Relaxed structures from a DFT study of interstitial C in MgZn7Se8 (F-43m)

They can include metastable forms and reference structures, such as a clean host or a free molecule. Learned potentials proposed many of the starting structures, and made any amorphous part.

A periodic cell (CMg8Se64Zn56, charge +2), relaxed in r2SCAN:
129
Lattice="-11.4043 0 11.4043 0 11.4043 11.4043 -11.4043 11.4043 0" pbc="T T T"
Zn -5.691 2.857 2.849
Zn -2.861 0.003 2.857
Zn -11.389 8.525 2.868
Se -4.276 4.282 4.275
Se -7.136 7.115 4.286
Se -9.988 10.004 4.272
Se -12.838 12.838 4.265
Zn -8.805 8.34 5.543
Zn -2.867 2.843 5.697
Zn -5.698 5.704 5.694
Zn -11.454 11.402 5.702
Mg -5.764 11.285 5.806
Se -3.983 6.994 6.99
Se -7.135 4.295 7.111
Se -10.161 7.105 7.093
Se -12.893 9.991 7.106
Se -9.986 12.826 7.098
Se -12.804 15.583 7.132
Se -15.676 12.877 7.151
Se -7.511 9.738 7.362
Zn -8.797 5.563 8.329
Zn -11.385 2.875 8.525
Zn -11.546 8.551 8.543
C -6.674 8.554 8.542
Zn -5.714 2.849 8.55
Zn -4.745 8.564 8.55
Zn -14.298 11.426 8.557
Zn -11.39 14.237 8.577
Zn -14.111 17.003 8.587
Zn -8.806 11.561 8.767
Se -7.514 7.374 9.727
Se -12.928 12.91 9.937
Se -15.692 15.704 9.918
Se -9.98 4.285 9.992
Se -12.891 7.112 9.984
Se -15.696 9.978 9.975
Se -10.154 9.993 9.988
Se -18.533 12.833 9.968
Se -7.132 12.813 9.982
Se -9.962 15.662 9.983
Se -12.775 18.514 9.989
Se -3.98 10.121 10.117
Mg -5.77 5.819 11.276
Zn -14.263 2.866 11.398
Zn -11.451 5.71 11.39
Zn -14.295 8.563 11.419
Mg -22.779 11.41 11.407
Zn -17.117 11.402 11.395
Zn -5.698 11.416 11.408
Zn -19.927 14.253 11.407
Zn -14.319 14.296 11.406
Zn -8.556 14.263 11.428
Zn -11.378 17.079 11.428
Mg -5.712 17.099 11.396
Zn -8.554 19.949 11.395
Mg -11.556 11.489 11.485
Zn -14.109 19.915 11.506
Zn -8.801 8.772 11.552
Se -12.835 4.272 12.828
Se -9.985 7.104 12.818
Se -18.535 9.971 12.827
Se -7.131 9.987 12.808
Se -15.71 12.835 12.828
Se -4.273 12.833 12.827
Se -18.536 15.704 12.803
Se -12.856 15.677 12.82
Se -9.963 18.522 12.844
Se -15.692 18.582 12.796
Se -15.674 7.153 12.868
Se -12.927 9.941 12.906
Se -21.324 12.879 12.868
Se -9.957 12.864 12.861
Se -7.153 15.637 12.867
Se -12.802 21.372 12.922
Zn -11.401 2.855 14.249
Zn -14.268 5.703 14.235
Zn -17.116 8.557 14.241
Zn -11.388 8.578 14.231
Zn -19.929 11.419 14.238
Zn -11.43 14.248 14.241
Zn -17.124 14.254 14.247
Zn -14.317 17.093 14.202
Zn -8.559 17.076 14.243
Zn -5.709 8.544 14.251
Zn -14.317 11.416 14.286
Zn -8.553 11.437 14.259
Zn -19.927 17.1 14.258
Se -12.803 7.133 15.578
Se -7.148 12.872 15.635
Se -21.324 15.638 15.63
Se -9.961 15.633 15.629
Se -12.929 18.563 15.59
Se -15.67 21.349 15.623
Se -15.689 9.922 15.692
Se -9.96 9.987 15.656
Se -18.54 12.808 15.698
Se -12.852 12.823 15.672
Se -15.708 15.671 15.663
Se -18.53 18.535 15.672
Zn -14.112 8.588 16.991
Mg -11.56 17.007 17.002
Zn -8.551 8.562 17.102
Zn -11.376 11.432 17.075
Mg -5.711 11.401 17.097
Zn -14.313 14.213 17.08
Zn -8.556 14.25 17.07
Zn -19.928 14.27 17.091
Mg -22.782 17.099 17.095
Zn -17.11 17.108 17.1
Zn -14.293 19.945 17.079
Se -12.781 9.994 18.509
Se -9.962 12.849 18.518
Se -18.529 15.677 18.532
Se -15.693 18.527 18.525
Se -15.688 12.804 18.571
Se -12.926 15.592 18.559
Se -21.336 18.561 18.555
Se -18.563 21.351 18.557
Zn -8.552 11.404 19.942
Zn -14.108 11.518 19.912
Zn -17.112 14.257 19.939
Zn -14.292 17.082 19.94
Zn -22.773 19.962 19.947
Zn -19.956 17.111 19.959
Zn -17.117 19.957 19.952
Se -15.671 15.628 21.346
Se -18.564 18.56 21.349
Se -21.337 21.354 21.347
Se -12.797 12.927 21.372

A periodic cell (CMg4Se32Zn28, charge +1, atomic moments summing to 0.6 μB), relaxed in r2SCAN with forces of up to 0.11 eV/Å left:
65
Lattice="0 11.4043 0 -11.4043 0 0 0 0 11.4043" pbc="T T T"
Zn -2.785 2.833 0.032
Zn -8.522 8.557 0.045
Zn -5.669 11.4 0.034
Zn -8.523 2.821 0.057
Zn -11.363 5.68 0.065
Mg -5.69 5.716 0.087
Zn -2.813 8.587 0.066
Se -4.226 1.419 1.439
Se -9.921 1.439 1.496
Se -7.157 4.238 1.489
Se -1.4 4.275 1.463
Se -9.944 7.129 1.458
Se -4.191 7.176 1.506
Se -7.089 9.98 1.457
Se -1.399 9.962 1.479
Zn -5.723 2.809 2.812
Zn -11.371 2.851 2.858
Zn -8.524 5.707 2.881
Zn -2.786 5.729 2.89
Zn -11.362 8.558 2.879
Zn -5.67 8.558 2.886
Zn -8.522 11.388 2.885
Zn -2.814 11.373 2.855
Se -9.889 4.204 4.243
Se -4.327 4.29 4.22
Se -7.115 1.436 4.266
Se -1.378 1.4 4.29
Se -7.106 7.138 4.299
Se -1.372 7.149 4.299
Se -4.185 9.93 4.27
Se -9.944 9.975 4.31
Zn -3.157 2.538 5.416
Zn -8.51 2.821 5.714
Zn -5.732 5.701 5.733
Zn -2.792 8.546 5.731
Zn -8.526 8.554 5.733
Mg -5.69 11.35 5.721
Mg -11.243 5.671 5.756
Zn -11.362 11.371 5.756
Se -2.2 4.609 6.845
Se -9.891 1.373 7.136
Se -4.262 1.427 7.213
Se -7.119 4.279 7.156
Se -9.895 7.188 7.23
Se -4.343 7.219 7.153
Se -7.162 9.951 7.195
Se -1.397 9.979 7.165
C -0.553 4.161 7.268
Zn -2.793 0.006 8.592
Zn -11.189 2.872 8.569
Zn -5.732 2.861 8.584
Zn -8.508 5.727 8.613
Zn -11.371 8.575 8.588
Zn -5.738 8.631 8.629
Zn -8.519 11.382 8.614
Zn -3.161 6.028 8.899
Se -1.39 1.541 9.892
Se -7.099 1.42 10.019
Se -4.255 4.223 10.016
Se -1.379 7.149 10.041
Se -7.116 7.173 10.002
Se -9.917 9.941 9.991
Se -4.224 9.996 10.014
Se -9.891 4.305 10.06
Mg -11.387 0.04 11.392

A periodic cell (CMg4Se32Zn28, atomic moments summing to 1.2 μB), relaxed in r2SCAN with forces of up to 0.11 eV/Å left:
65
Lattice="0 11.4043 0 -11.4043 0 0 0 0 11.4043" pbc="T T T"
Zn -8.562 8.573 -0.001
Zn -5.658 11.38 0.037
Se -9.942 1.504 1.409
Se -4.251 1.458 1.416
Se -7.132 4.25 1.433
Se -1.409 4.304 1.399
Se -9.969 7.116 1.396
Se -4.221 7.145 1.437
Se -7.105 9.956 1.392
Se -1.437 9.953 1.432
Zn -8.579 11.361 2.726
Zn -2.823 0.018 2.817
Zn -0.003 2.877 2.817
Zn -8.522 5.708 2.813
Zn -0.004 8.529 2.813
Zn -5.667 8.56 2.811
Zn -5.68 2.885 2.864
Zn -2.877 5.675 2.867
Se -7.139 1.337 4.096
Se -1.423 1.459 4.246
Se -9.912 4.238 4.215
Se -1.446 7.145 4.211
Se -7.157 7.213 4.197
Se -4.2 9.942 4.194
Se -10.002 10.004 4.203
Se -4.347 4.348 4.341
Zn -8.725 2.553 5.463
Zn -2.869 2.887 5.676
Mg -11.375 5.707 5.681
Zn -8.58 8.606 5.651
Zn -2.817 8.558 5.662
Mg -5.669 11.382 5.663
Zn -0.046 11.376 5.65
Zn -5.811 5.939 5.8
Se -6.982 3.425 6.976
Se -10.035 1.346 7.11
Se -4.103 1.338 7.129
Se -1.436 4.25 7.129
C -7.128 5.235 7.134
Se -4.206 7.209 7.146
Se -9.987 7.25 7.106
Se -7.137 9.949 7.131
Se -1.4 9.955 7.097
Zn -8.445 5.925 8.439
Zn -11.358 2.892 8.531
Zn -2.817 5.709 8.516
Zn -0.01 8.567 8.547
Zn -8.542 11.368 8.526
Zn -5.657 8.601 8.571
Zn -2.736 11.361 8.568
Zn -5.473 2.546 8.719
Se -1.415 1.504 9.928
Se -4.224 4.236 9.899
Se -9.867 4.342 9.866
Se -9.948 9.948 9.933
Se -7.126 1.343 10.026
Se -1.404 7.119 9.963
Se -7.116 7.253 9.982
Se -4.212 10.005 9.993
Zn -11.353 5.675 11.342
Mg -11.392 0.019 11.382
Zn -8.539 2.89 11.358
Zn -2.822 2.874 11.394
Mg -5.688 5.707 11.365
Zn -2.82 8.531 11.402

A periodic cell (CMg4Se32Zn28, atomic moments summing to 1.1 μB), relaxed in r2SCAN:
65
Lattice="0 11.4043 0 -11.4043 0 0 0 0 11.4043" pbc="T T T"
Zn -0.012 5.717 0.022
Mg -5.767 5.816 0.062
Se -6.834 3.541 1.118
Se -4.168 1.305 1.398
Se -1.425 4.271 1.421
Se -10.062 7.232 1.397
Se -1.443 9.938 1.437
Se -7.122 9.97 1.415
Se -9.978 1.416 1.457
Se -4.206 7.206 1.475
C -7.262 5.262 1.566
Zn -11.374 2.884 2.847
Zn -2.84 5.71 2.835
Zn -8.548 5.957 2.839
Zn -8.551 11.374 2.839
Zn -5.678 8.575 2.877
Zn -0.038 8.582 2.87
Zn -2.767 11.363 2.872
Zn -5.507 2.61 2.976
Se -9.857 4.299 4.152
Se -7.165 1.414 4.268
Se -1.401 1.461 4.27
Se -4.284 4.285 4.259
Se -1.459 7.155 4.25
Se -9.987 9.989 4.283
Se -4.202 9.963 4.261
Se -7.106 7.234 4.354
Mg -5.67 -0.001 5.729
Zn -0.003 0.025 5.697
Zn -8.553 2.882 5.67
Zn -2.833 2.88 5.695
Mg -11.358 5.689 5.652
Zn -5.73 5.716 5.703
Zn -2.842 8.542 5.718
Zn -8.575 8.583 5.738
Se -9.98 1.461 7.099
Se -7.127 4.273 7.123
Se -1.436 4.269 7.133
Se -4.269 7.116 7.12
Se -7.143 9.939 7.144
Se -1.421 9.994 7.117
Se -4.226 1.503 7.16
Se -9.96 7.159 7.155
Zn -2.841 0.023 8.534
Zn -0.001 2.88 8.531
Zn -8.547 5.709 8.531
Zn -2.856 5.681 8.546
Zn -5.689 8.545 8.529
Zn -0.029 8.541 8.537
Zn -8.582 11.361 8.465
Zn -5.692 2.875 8.576
Se -7.109 1.306 9.861
Se -1.464 1.5 9.921
Se -7.184 7.199 9.902
Se -9.969 9.958 9.898
Se -4.246 9.965 9.943
Se -9.97 4.288 9.981
Se -4.267 4.3 9.968
Se -1.426 7.112 9.964
Zn -8.693 2.608 11.197
Zn -2.875 2.872 11.39
Zn -2.828 8.548 11.384
Zn -8.582 8.571 11.375
Zn -5.686 11.35 11.379
Mg -0.031 11.402 11.366

A periodic cell (CMg4Se32Zn28, charge -2), relaxed in r2SCAN with forces of up to 0.14 eV/Å left:
65
Lattice="0 11.4043 0 -11.4043 0 0 0 0 11.4043" pbc="T T T"
Zn -8.52 2.846 0.045
Zn -5.611 11.375 0.008
Mg -11.304 0.018 0.078
Zn -2.866 2.885 0.102
Se -7.234 10.017 1.328
Se -1.378 4.297 1.431
Se -4.239 7.106 1.387
Se -9.966 7.159 1.439
Se -4.219 1.388 1.483
Se -7.123 4.221 1.517
Se -1.417 9.933 1.48
Se -9.862 1.476 1.568
Zn -5.949 8.396 2.591
Zn -2.879 5.625 2.804
Zn -5.692 2.75 2.905
Zn -0.024 2.831 2.915
Zn -8.589 5.67 2.853
Zn -11.38 8.595 2.93
Zn -2.797 11.302 3.004
Zn -8.504 11.384 3.004
Se -4.521 9.777 3.857
Se -1.415 7.01 4.158
Se -1.358 1.42 4.346
Se -9.903 4.206 4.282
Se -4.266 4.238 4.284
Se -7.18 7.089 4.275
Se -6.979 1.326 4.399
Se -10.019 10.033 4.399
Zn -3.207 8.11 5.319
Zn -8.426 2.812 5.679
Zn -2.809 2.822 5.747
Zn -5.754 5.616 5.676
Mg -11.335 5.706 5.749
Zn -8.543 8.592 5.733
Mg -5.173 11.195 5.87
Se -2.582 10.153 6.122
Zn -11.386 11.368 6.217
Se -4.344 6.958 7.141
Se -9.814 1.551 7.229
Se -1.385 4.242 7.204
Se -7.153 4.302 7.167
Se -9.997 7.277 7.199
Se -7.053 9.972 7.155
Se -4.128 1.565 7.349
C -1.18 10.43 7.471
Zn -0.255 8.943 8.329
Zn -8.582 5.803 8.539
Zn -5.6 8.588 8.546
Zn -8.445 0.024 8.593
Zn -11.298 2.914 8.642
Zn -5.67 2.914 8.582
Zn -2.79 5.687 8.588
Zn -2.372 0.051 8.652
Se -7.136 7.211 9.934
Se -1.384 7.208 9.911
Se -9.954 10.004 9.889
Se -4.162 10.038 9.944
Se -7.05 1.459 10.035
Se -4.205 4.271 9.999
Se -9.902 4.369 10.056
Se -1.316 1.63 10.153
Zn -8.628 8.589 11.319
Mg -5.742 5.681 11.381
Zn -0.026 5.791 11.39
Zn -2.832 8.559 11.376

A periodic cell (CMg8Se64Zn56, charge -2), relaxed in r2SCAN:
129
Lattice="-11.4043 0 11.4043 0 11.4043 11.4043 -11.4043 11.4043 0" pbc="T T T"
Zn -11.382 8.58 2.83
Zn -8.658 11.33 2.81
Zn -5.718 2.87 2.87
Zn -0.021 2.854 2.853
Zn -8.573 5.72 2.879
Zn -2.868 5.73 2.872
Zn -14.273 11.404 2.873
Se -4.288 4.292 4.297
Se -7.132 7.152 4.295
Se -10.002 9.967 4.308
Se -12.85 12.841 4.294
Zn -8.567 2.876 5.722
Zn -2.869 2.867 5.73
Zn -5.716 5.728 5.725
Mg -0.035 5.714 5.717
Mg -11.347 5.762 5.745
Zn -8.502 8.625 5.743
Mg -17.108 11.399 5.714
Zn -11.408 11.425 5.725
Zn -8.593 14.281 5.727
Zn -14.233 8.583 5.773
Se -4.286 7.147 7.145
Se -7.074 10.057 7.129
Se -7.127 4.291 7.153
Se -9.879 7.224 7.21
Se -12.808 10.023 7.183
Se -9.998 12.845 7.162
Se -15.66 12.867 7.183
Se -12.883 15.655 7.19
Zn -0.035 8.534 8.545
Zn -8.52 11.432 8.55
Zn -8.542 17.055 8.512
Zn -11.353 2.814 8.61
Zn -8.513 5.746 8.599
Zn -2.882 5.708 8.593
Zn -14.228 5.791 8.606
Zn -11.376 8.591 8.595
Zn -5.706 8.611 8.557
Zn -14.244 11.44 8.605
Zn -17.114 14.263 8.585
Zn -11.426 14.253 8.603
Se -15.667 9.878 9.889
Se -18.573 12.792 9.938
Se -9.976 4.31 9.982
Se -12.801 7.19 10.047
Se -7.111 7.192 9.992
Se -9.912 9.99 9.971
Se -4.258 9.998 9.998
Se -12.886 12.902 10.006
Se -7.117 12.858 10.001
Se -15.666 15.643 9.987
Se -9.982 15.69 9.99
Se -12.844 18.52 10.005
Zn -17.186 11.206 11.235
Zn -8.629 2.812 11.336
Zn -14.273 2.877 11.411
Mg -17.11 5.715 11.411
Zn -11.398 5.719 11.431
Zn -8.539 8.579 11.427
Mg -11.41 11.427 11.432
Zn -5.704 11.417 11.418
Mg -0.035 11.369 11.377
Zn -8.566 14.273 11.423
Zn -8.581 19.897 11.372
Zn -14.243 8.608 11.46
Zn -11.467 17.034 11.468
Mg -17.069 17.111 11.492
Zn -14.299 19.913 11.456
Zn -14.323 14.272 11.563
Se -15.775 12.569 12.57
Se -12.847 4.294 12.846
Se -9.99 7.164 12.847
Se -18.591 9.919 12.805
Se -21.412 12.847 12.833
Se -18.747 15.694 12.751
Se -9.995 18.512 12.823
Se -15.661 7.181 12.879
Se -12.888 10.012 12.915
Se -7.109 9.99 12.862
Se -9.938 12.883 12.887
Se -4.281 12.85 12.852
Se -12.888 15.728 12.929
Se -7.164 15.671 12.884
Se -12.887 21.355 12.868
Se -15.591 18.509 12.984
Zn -17.543 13.998 13.929
Zn -8.585 5.736 14.289
Zn -17.114 8.588 14.273
Zn -11.425 8.602 14.254
Zn -8.56 11.418 14.271
Zn -14.305 11.593 14.314
Zn -11.474 14.243 14.28
Zn -17.105 19.916 14.271
Se -15.519 14.532 14.81
Zn -14.368 17.144 14.779
Se -15.661 9.988 15.647
Se -18.778 12.784 15.633
Se -12.881 7.189 15.66
Se -9.944 9.95 15.692
Se -7.16 12.877 15.673
Se -21.395 15.66 15.655
Se -9.953 15.659 15.666
Se -18.487 18.46 15.703
Se -12.744 18.703 15.738
Se -15.647 21.345 15.673
Se -12.808 12.877 15.782
C -15.317 16.018 16.072
Zn -16.832 16.89 16.909
Mg -17.026 11.607 17.02
Zn -14.283 8.597 17.114
Zn -11.4 11.414 17.056
Zn -19.928 19.89 17.079
Zn -14.375 14.85 17.321
Se -12.836 9.99 18.536
Se -9.973 12.82 18.536
Se -18.506 15.685 18.478
Se -15.653 18.509 18.517
Se -18.567 21.316 18.547
Se -15.581 12.991 18.556
Se -21.36 18.552 18.567
Se -12.682 15.775 18.762
Zn -8.57 11.37 19.917
Zn -14.279 11.454 19.928
Zn -17.114 14.275 19.939
Zn -17.093 19.879 19.884
Se -18.571 18.535 21.32
Se -21.364 21.324 21.332
Se -12.879 12.871 21.368
Se -15.644 15.678 21.357

A periodic cell (CMg8Se64Zn56, charge -2), relaxed in r2SCAN:
129
Lattice="-11.4043 0 11.4043 0 11.4043 11.4043 -11.4043 11.4043 0" pbc="T T T"
Zn -2.872 2.901 0.047
Zn -5.954 8.378 2.55
Zn -2.881 5.62 2.775
Se -4.297 4.217 4.242
Se -7.202 7.051 4.216
Se -9.953 9.961 4.277
Se -12.813 12.805 4.277
Zn -3.226 8.11 5.27
Zn -8.538 2.87 5.681
Zn -5.782 5.609 5.652
Mg -11.373 5.702 5.711
Zn -14.246 8.54 5.704
Zn -8.502 8.556 5.696
Zn -11.379 11.38 5.71
Zn -14.259 14.229 5.688
Mg -11.373 17.068 5.718
Se -7.141 4.25 7.145
Se -4.372 6.95 7.097
Se -7.07 9.94 7.118
Se -12.813 9.956 7.137
Se -9.944 12.798 7.119
Se -9.903 7.163 7.166
Se -15.644 12.836 7.16
Se -12.864 15.603 7.152
Zn -5.604 8.576 8.523
Zn -8.484 11.373 8.52
Zn -11.398 14.216 8.54
Zn -11.331 2.925 8.62
Zn -14.225 5.692 8.565
Zn -8.492 5.74 8.58
Zn -11.371 8.54 8.566
Zn -19.94 11.429 8.599
Zn -14.248 11.381 8.561
Zn -17.093 14.245 8.558
Zn -14.251 17.079 8.552
Se -9.902 9.934 9.94
Se -4.193 10.031 9.92
Se -10.002 15.674 9.949
Se -12.852 18.587 9.881
Se -9.889 4.333 10.039
Se -12.795 7.12 9.991
Se -7.085 7.184 9.96
Se -15.675 9.949 9.979
Se -18.488 12.837 10.013
Se -12.856 12.831 9.951
Se -7.126 12.828 9.971
Se -15.638 15.619 9.958
Zn -2.866 8.557 11.349
Zn -5.674 11.362 11.349
Zn -11.48 17.138 11.315
Mg -5.787 17.064 11.33
Zn -11.355 5.728 11.442
Zn -14.247 8.529 11.414
Zn -8.516 8.539 11.417
Zn -17.078 11.39 11.434
Mg -11.397 11.363 11.407
Zn -14.266 14.22 11.432
Zn -8.592 14.223 11.379
Mg -17.081 17.087 11.43
Mg -22.726 11.415 11.454
Zn -19.908 14.26 11.453
Se -18.672 9.973 12.69
Se -12.779 4.261 12.836
Se -15.675 7.054 12.752
Se -7.126 9.99 12.844
Se -4.283 12.808 12.816
Se -7.201 15.614 12.841
Se -12.84 15.689 12.807
Se -10.029 18.523 12.772
Se -12.857 21.347 12.847
Se -9.939 7.145 12.877
Se -12.848 9.906 12.874
Se -15.643 12.783 12.87
Se -21.264 12.856 12.939
Se -9.976 12.851 12.864
Se -18.507 15.627 12.924
Se -15.636 18.578 12.871
Zn -5.734 14.212 14.223
Zn -8.64 17.068 14.201
Zn -11.404 19.961 14.242
Zn -14.243 22.801 14.241
Zn -11.394 8.575 14.323
Zn -5.706 8.553 14.257
Zn -19.842 11.413 14.343
Zn -8.622 11.371 14.287
Zn -22.768 14.246 14.275
Zn -17.077 14.186 14.325
Zn -11.48 14.224 14.277
Zn -19.929 17.092 14.282
Zn -14.258 17.098 14.257
Zn -14.232 11.29 14.386
Se -15.939 9.744 15.236
Se -12.835 6.987 15.542
Se -7.177 12.84 15.639
Se -9.973 15.622 15.629
Se -12.796 12.804 15.734
Se -21.288 15.602 15.679
Se -15.654 15.679 15.707
Se -18.528 18.546 15.705
Se -12.846 18.559 15.652
Se -15.635 21.345 15.651
Se -10.051 10.029 15.772
Se -18.364 12.716 15.797
Zn -8.613 8.559 17.107
Mg -5.713 11.39 17.103
Zn -19.845 14.176 17.082
Zn -14.227 14.226 17.139
Zn -17.098 17.098 17.11
Mg -16.58 11.17 17.255
Se -14.027 10.154 17.511
Zn -11.446 11.373 17.571
Se -18.557 15.707 18.535
Se -15.664 18.524 18.545
Se -9.873 12.946 18.608
Se -12.811 15.664 18.589
Se -21.47 18.657 18.57
Se -18.577 21.352 18.565
Se -15.546 12.953 18.729
C -12.627 10.439 18.843
Zn -11.726 8.931 19.694
Zn -17.105 14.292 19.947
Zn -20.057 17.16 19.878
Zn -17.122 19.954 19.94
Zn -13.805 11.471 20.028
Se -18.62 18.563 21.297
Se -21.421 21.379 21.266
Se -15.644 15.668 21.36
Se -12.729 13.028 21.539
Zn -20.088 19.969 22.675

A periodic cell (CMg4Se32Zn28, charge +1, atomic moments summing to 0.5 μB), relaxed in r2SCAN:
65
Lattice="0 11.4043 0 -11.4043 0 0 0 0 11.4043" pbc="T T T"
Zn -8.52 2.851 0.034
Zn -2.913 2.894 0.036
Zn -11.391 5.673 0.043
Zn -5.687 11.384 0.017
Mg -0.1 0.096 0.098
Zn -2.729 8.524 0.148
Zn -8.728 8.682 0.099
Se -7.118 4.302 1.412
Se -1.437 4.27 1.443
Se -4.3 7.176 1.435
Se -7.129 9.976 1.422
Se -4.296 1.436 1.453
Se -9.921 1.49 1.496
Se -9.972 7.11 1.463
Se -1.449 9.981 1.586
Zn -2.909 5.683 2.815
Zn -8.526 0.022 2.86
Zn -2.909 0.022 2.928
Zn -0.011 2.849 2.88
Zn -5.708 2.871 2.872
Zn -8.52 5.678 2.862
Zn -11.369 8.562 2.873
Zn -5.726 8.552 2.879
Se -9.918 4.23 4.237
Se -1.461 7.146 4.151
Se -7.132 1.423 4.294
Se -1.442 1.437 4.3
Se -4.29 4.283 4.296
Se -7.131 7.124 4.313
Se -4.298 9.936 4.311
Se -9.968 10.003 4.273
Mg -0.102 5.624 5.625
Zn -8.73 8.415 5.634
Zn -2.736 8.585 5.618
Zn -11.394 0.028 5.7
Zn -2.918 2.804 5.723
Zn -8.525 2.858 5.697
Zn -5.696 5.722 5.738
Mg -5.815 11.273 5.852
Se -3.984 7.001 7.023
Se -9.972 1.457 7.126
Se -7.128 4.298 7.143
Se -10.121 7.105 7.123
Se -1.397 10.009 7.12
Se -4.307 1.409 7.202
Se -1.455 4.151 7.153
Se -7.544 9.793 7.333
Zn -8.724 5.627 8.441
Zn -2.734 0.108 8.545
Zn -5.73 2.849 8.583
Zn -11.37 2.865 8.567
Zn -2.736 5.595 8.603
Zn -0.06 8.546 8.587
C -6.682 8.592 8.551
Zn -4.779 8.577 8.575
Zn -8.736 0.09 8.71
Se -7.502 7.352 9.775
Se -4.293 4.287 9.95
Se -7.126 1.397 10.002
Se -1.453 1.574 9.978
Se -9.965 4.263 10.015
Se -1.41 7.096 10.039
Se -10.117 10.004 10.025
Se -3.966 10.114 10.147
Mg -5.79 5.857 11.265

A periodic cell (CMg4Se32Zn28, charge -1, atomic moments summing to 0.6 μB), relaxed in r2SCAN with forces of up to 0.13 eV/Å left:
65
Lattice="0 11.4043 0 -11.4043 0 0 0 0 11.4043" pbc="T T T"
Zn -8.525 2.847 0.043
Mg -11.307 0.014 0.082
Zn -2.882 2.904 0.085
Se -1.376 4.281 1.423
Se -9.968 7.14 1.438
Se -4.235 7.121 1.409
Se -7.205 10.009 1.367
Se -4.262 1.415 1.457
Se -7.137 4.239 1.5
Se -1.429 9.94 1.472
Se -9.871 1.473 1.564
Zn -5.882 8.442 2.654
Zn -2.881 5.603 2.785
Zn -5.72 2.793 2.892
Zn -0.024 2.821 2.913
Zn -8.589 5.667 2.864
Zn -11.375 8.589 2.887
Zn -2.833 11.367 2.895
Zn -8.524 11.383 2.984
Se -4.439 9.82 3.96
Se -1.372 6.978 4.112
Se -1.392 1.391 4.345
Se -9.916 4.196 4.286
Se -4.271 4.236 4.282
Se -7.164 7.096 4.27
Se -7.044 1.372 4.368
Se -10.03 10.01 4.397
Zn -3.113 8.091 5.259
Zn -8.494 2.805 5.722
Zn -2.829 2.827 5.746
Zn -5.754 5.622 5.679
Zn -8.529 8.574 5.726
Mg -11.337 5.692 5.758
Mg -5.377 11.316 5.797
Zn -0.045 11.33 6.104
Se -2.458 10.076 6.284
Se -4.324 7.016 7.097
Se -9.907 1.478 7.223
Se -1.411 4.246 7.201
Se -7.154 4.285 7.164
Se -9.972 7.256 7.194
Se -7.081 9.975 7.155
Se -4.134 1.516 7.324
C -1.139 10.372 7.606
Zn -0.1 8.886 8.389
Zn -5.596 8.615 8.537
Zn -8.462 0.02 8.599
Zn -11.317 2.929 8.635
Zn -5.666 2.895 8.576
Zn -2.799 5.727 8.575
Zn -8.551 5.8 8.556
Zn -2.39 0.107 8.684
Se -7.106 7.224 9.928
Se -1.372 7.22 9.907
Se -4.152 10.048 9.948
Se -7.066 1.46 10.022
Se -4.209 4.283 9.972
Se -9.897 4.36 10.04
Se -9.903 9.991 9.951
Se -1.31 1.642 10.165
Mg -5.728 5.692 11.385
Zn -0.019 5.775 11.377
Zn -8.582 8.554 11.37
Zn -2.831 8.551 11.378
Zn -5.643 11.373 11.395

A periodic cell (CMg4Se32Zn28, atomic moments summing to 1.2 μB), relaxed in r2SCAN with forces of up to 0.15 eV/Å left:
65
Lattice="0 11.4043 0 -11.4043 0 0 0 0 11.4043" pbc="T T T"
Zn -5.681 0.066 0.045
Zn -2.888 2.88 0.032
Zn -8.537 8.57 0.031
Zn -2.836 8.58 0.031
Zn -11.379 5.734 0.071
Mg -5.722 5.734 0.216
Se -6.969 3.503 0.617
Se -7.102 10.017 1.446
Se -10.029 1.41 1.477
Se -4.287 1.504 1.519
Se -1.421 4.31 1.453
Se -9.879 7.1 1.476
Se -4.205 7.231 1.534
Se -1.435 9.924 1.51
C -6.855 4.683 2.016
Zn -2.825 0.039 2.848
Zn -8.518 0.036 2.857
Zn -11.391 2.914 2.881
Zn -8.305 5.717 2.904
Zn -2.8 5.768 2.893
Zn -11.328 8.543 2.88
Zn -5.667 8.629 2.921
Zn -5.742 3.154 2.991
Se -7.146 1.549 4.226
Se -9.864 4.291 4.212
Se -1.406 1.469 4.282
Se -1.41 7.212 4.29
Se -9.944 10.022 4.293
Se -4.197 10.017 4.289
Se -4.194 4.388 4.38
Se -7.064 7.232 4.375
Zn -0.007 0.025 5.693
Mg -5.697 0.074 5.708
Zn -8.56 2.878 5.725
Zn -2.821 2.863 5.735
Mg -11.332 5.726 5.698
Zn -8.556 8.585 5.736
Zn -2.827 8.598 5.74
Zn -5.666 5.79 5.793
Se -9.989 1.437 7.123
Se -7.109 4.308 7.148
Se -1.437 4.289 7.14
Se -7.106 9.926 7.143
Se -4.225 1.504 7.192
Se -9.917 7.187 7.205
Se -4.224 7.191 7.2
Se -1.402 10.018 7.161
Zn -8.596 11.298 8.443
Zn -0.053 2.86 8.517
Zn -2.851 0.027 8.579
Zn -5.679 2.907 8.593
Zn -8.507 5.725 8.589
Zn -2.804 5.726 8.588
Zn -5.676 8.577 8.632
Zn -0.002 8.558 8.583
Se -7.144 1.285 9.809
Se -10.051 4.31 9.925
Se -1.474 1.5 9.966
Se -4.222 4.334 9.98
Se -7.126 7.157 10.019
Se -1.397 7.153 10.031
Se -9.942 9.945 9.963
Se -4.254 10.025 10.032
Zn -8.951 2.479 11.027
Mg -0.064 11.366 11.394
